Computed values

ZrN (zirconium mononitride) (#194) was studied in r²SCAN, where its D_calc equals 7.110 g/cm^3, its mean NN distance equals 2.285 angstrom, its a-axis length equals 3.216 angstrom, its c lattice constant equals 10.98 angstrom and its mean Zr-site bond distance (CN = 6) equals 2.310 angstrom. When ZrN (NaCl type, Fm-3m) is measured, the density is 7.349 g/cm³ (X-ray density).
Within r²SCAN, PbB2Se4 (#97) (remark: doubtful) is found to have a conduction-band effective mass of 0.40 m0.